Calculated properties

[PBE0-1/3] Cd₉SnSe₈ (space group Cm, monoclinic), pair arrangement: intermediate: computed largest spacing between adjacent energy levels near the Fermi level = 1.692 eV, computed E_LUMO − E_HOMO = 1.692 eV
[DFT (PBEsol)] ordered In₀.₈Al₀.₂N(010) slab (space group Cm, monoclinic), film 3.4 angstroms in thickness: surface energy per unit area = 1.28 J/m^2
[r2SCAN meta-GGA] ordered In₀.₃₇₅Ga₀.₆₂₅P₀.₂₅Sb₀.₇₅ (space group Pmm2, orthorhombic), neutral P monovacancy (VP) (next to 4 Ga), 32-site supercell, all Δμ = 0 relative to the elemental phases: E_form = 2.35 eV
[AM05] Sn3Si2 (space group Imma): density of states within about 0.4 eV of the Fermi energy = 0.121 states/eV per atom
[DFT (PBEsol)] Co₃Ni(112̄0) slab (space group R3̄m, rhombohedral), film 4.9 angstroms in thickness: magnetization M = 1.47 μB per atom
[r2SCAN meta-GGA] La₂AgIr₃Ge₄ (space group C222, orthorhombic), neutral Ge antisite on the Ir site (GeIr) (4-fold site), periodic cell with 30 atoms: density of states within about 0.4 eV of the Fermi energy = 0.491 states/eV per atom
[N12] Pb₃CdS₂Se₂(101̄0) slab (space group R3̄m, rhombohedral), film 6.0 angstroms in thickness: E_vac − E_CBM = 4.07 eV
[r2SCAN meta-GGA] RaAg₂SnS₄(010) slab (space group I222, orthorhombic), film 14.5 angstroms in thickness: computed smallest direct gap = 1.443 eV
[HSE06 hybrid DFT] GaAl₂As₃(100) slab (space group Pmn2₁, orthorhombic), film 10.0 angstroms in thickness: surface energy per unit area = 0.77 J/m^2
[HSE06 hybrid DFT] MnIr₂Al₃(110) slab (space group P4/mmm, tetragonal), film 8.3 angstroms in thickness: magnetization M = 0.70 μB per atom
[r2SCAN+D3(BJ)-ATM] alpha-cristobalite-type BeF₂, O dopant on a F site (OF), 1 of 16 replaced: total magnetization of the cell = 1 Bohr magnetons, largest local magnetic moment (spin contribution) = 0.738 Bohr magnetons
[HISS] Pd5Si (space group Cmcm), neutral Pd vacancy (next to 10 Pd and 3 Si), 36-atom cell: density of states within about 0.4 eV of the Fermi energy = 0.418 states/eV per atom
[SevenNet-0+D3(BJ) (machine-learned potential)] Bi₂Sb₄SeTe₈ (space group C2/m, monoclinic): E_form = -0.21 eV per atom
[DFT (PBEsol)] MoCu3Se4 (space group P-43m), neutral Cu-on-Se antisite, 32-atom cell, from the pure elements: E_form = 2.87 eV
[LAK] CaV₂O₆ (space group C2/m, monoclinic), Pb dopant on a vanadium site (Pb_V), 1 of 6 replaced: total magnetization of the cell = 1 Bohr magnetons, largest local magnetic moment (spin contribution) = 0.779 Bohr magnetons
[HSE06 hybrid DFT] MnMoP₂ (space group P6₃/mmc, hexagonal): density of states within about 0.2 eV of the Fermi energy = 0.312 states/eV per atom, spin polarization around the Fermi energy = -41.43 %, largest local magnetic moment (spin contribution) = 2.762 Bohr magnetons
[sX-LDA] KGeF₃ (space group P2₁/m, monoclinic): computed band gap = 4.72 eV
[mBEEF] Mg₅In₂Ga (space group C2/m, monoclinic), neutral Mg interstitial (Mgᵢ), periodic cell with 32 atoms: density of states within about 0.4 eV of the Fermi energy = 0.347 states/eV per atom
[HSE06 hybrid DFT] Mg5PtZn4 (space group P4/mmm), neutral Pt-on-Zn antisite (8-fold site), 40-atom cell, from the pure elements (remark: doubtful: it includes the strain energy of another functional's geometry): E_form = -2.10 eV
[r2SCAN meta-GGA] V₂Ru(101̄0) slab (space group P3̄m1, trigonal), film 10.7 angstroms in thickness: mean nearest-neighbour distance = 2.409 Å, slab thickness between the outermost nuclei = 9.148 Å, minimum distance between any two atoms = 2.289 Å
[r2SCAN+SOC] ordered Hf₀.₈Zr₀.₂C(110) slab (space group I4/mmm, tetragonal), film 9.2 angstroms in thickness: density of states within about 0.2 eV of the Fermi energy = 0.138 states/eV per atom
[r2SCAN meta-GGA] Nb₆Mo₅Rh (space group Immm, orthorhombic): E_form = -0.21 eV per atom
[HSE06 hybrid DFT] K₄InCl₅ (space group I4/m, tetragonal): E_form = -1.81 eV per atom
[HSE06 hybrid DFT] Ba4Mg5Y, (110) film, about 12 Å thick (on the ordered crystal's own axes), with Sr for the outermost Ba: density of states within about 0.2 eV of the Fermi energy = 0.880 states/eV per atom